Calculated properties

Te₂SO₇(010) (Pmn2₁) covered by TaB(010) (Cmcm) was studied in r²SCAN+rVV10, where its shortest distance across equals 2.11 Å and its interface dipole equals -1.91 eV.
BaF₂(110) (Fm3̄m) covered by RbNdS₂(101̄4) (R3̄m), lattice match 2 was studied in r²SCAN+rVV10, where its work of separation equals 0.694 J/m², its shortest distance across equals 2.42 Å and its interface dipole equals 1.28 eV.